| Formula | Space group | Case | Functional | Remark | Result |
|---|---|---|---|---|---|
| tetragonal AlMoNbTi | P4mm, #99 | (110) face, film thickness 6.9 Å | v2-sregTM | - | density of states N(E) averaged over approximately E_F ± 0.2 eV 0.954 states/eV per atom |
| monoclinic WTiO5 | Cm, #8 | (010) face, film thickness 7.6 Å | HISS | - | calculated lowest direct band-gap energy E_dir 4.755 eV |
| monoclinic MnZrHfSi2 | C2/m, #12 | - | PBEsol | - | Debye temperature Θ_D from the average sound velocity 457.6 K |
| triclinic Al4Au8Y | P-1, #2 | neutral missing Al atom, relative to the pure elements, supercell of 26 atoms | MACE-MPA-0 (machine-learned potential) | - | ΔE_f 1.01 eV |
| ZrSe2I2 | C2/m | sheet, 4 layers | LDA | - | electron affinity (EA) 4.72 eV |
| trigonal Mo2VCsO8 | P-3m1, #164 | (10-10) face, film thickness 4.9 Å | r²SCAN | - | average nearest-neighbor distance 1.820 Å; z_max − z_min of the slab's atomic positions 3.507 Å; separation of the closest pair of atoms 1.703 Å |
| melilite-type Nd2Be2SiO7 | - | - | HISS | - | calculated band gap E_g 6.81 eV |
| Rh2Sc3 | - | film with its surfaces parallel to the (0001) planes, approximately 11 Å thick | PBEsol | - | length of lattice vector a 4.463 Å; average nearest-neighbor distance 2.682 Å; z_max − z_min of the atomic positions 9.078 Å |
| rhombohedral Al4AgCo2 | R-3m, #166 | - | EAM (force field) | doubtful: it relaxed to a cell whose proportions differ from the given one's by over 8% | volume 15.1 A^3/atom |
| Sr2Ca3Bi2O2 | P-4m2 | - | PBEsol | - | electron effective mass 0.15 m₀ |
| tetragonal Cu2Sc2Sr3O5Se2 | I4/mmm, #139 | Sb atom occupying a Se lattice site, 1-in-4 replacement | r²SCAN | - | length of lattice vector a 4.106 Å; unit-cell edge length c 27.26 Å; average of the 4 shortest interatomic distances from the doping site 2.561 Å; volumetric strain based on volume per atom 2.511 % |
| cubic RhIr3 | Pm-3m, #221 | (111) face, film thickness 13.2 Å | MS1 | - | electron work function 5.48 eV |